First-principles data

Within r²SCAN+rVV10, the reaction Al-N + CH3OH → Al-OCH3 + H-N of one molecule with one Al-N bond in a-AlN (breaking one 1.83 Å bond picked to give a low-energy product, where the target Al has 4 bonds to N and the outgoing N has 3 to Al, the breaking one meeting the others at 116° and 136°) (remark: this method missed its lab check on reaction energies; a learned potential made the glass; other bonds change too; the search is unsure in glasses with a metal; the molecule falls apart with no barrier) is found to have a reaction energy (from the free gas and the empty glass, negative if favourable) of 1.03 eV. Within optB88-vdW//rev-vdW-DF2, the reaction CH3OH* → CH3* + OH* on Rh(211) precovered with 1.7 (MeCp) per nm² (1.78 nm² cell) (remark: not checked against measurements; the layer has a lower arrangement that the search missed) is found to have a reaction energy (each species adsorbed separately) of -0.93 eV.